DFT results

a-Lu₂O₃/single-layer WSe₂ stack / dielectric-dependent PBE0 (remark: a learned potential made the glass; this method failed its lab check) / calculated band-gap energy of the gate insulator: 5.494 eV
a-Hf₀.₅Ti₀.₅O₁.₄₅N₀.₃₆/Si stack / dielectric-dependent PBE0 (remark: a learned potential made the glass; this method failed its lab check) / calculated band-gap energy of the gate insulator: 4.005 eV
a-Al₀.₅Si₀.₅N₁.₁₇/Si stack / dielectric-dependent PBE0 (remark: a learned potential made the glass; this method failed its lab check) / calculated band-gap energy of the gate insulator: 4.263 eV
a-Si₀.₆Zn₀.₄O₁.₆/GaN stack / dielectric-dependent PBE0 (remark: a learned potential made the glass) / calculated band-gap energy of the gate insulator: 7.018 eV
a-P₀.₇Si₀.₃O₂.₃₅/4H-SiC stack / dielectric-dependent PBE0 (remark: a learned potential made the glass) / calculated band-gap energy of the gate insulator: 9.708 eV
a-Si₀.₇Hf₀.₃O₁.₂₂N₀.₅₂/Si stack / dielectric-dependent PBE0 (remark: a learned potential made the glass; this method failed its lab check) / calculated band-gap energy of the gate insulator: 6.222 eV
a-Hf₀.₈Ti₀.₂O₂/4H-SiC stack / dielectric-dependent PBE0 (remark: a learned potential made the glass) / calculated band-gap energy of the gate insulator: 5.593 eV
amorphous Ge0.9Si0.1O1.71N0.19 on GaN / dielectric-dependent PBE0 (remark: a learned potential made the glass) / calculated band-gap energy of the gate insulator: 6.132 eV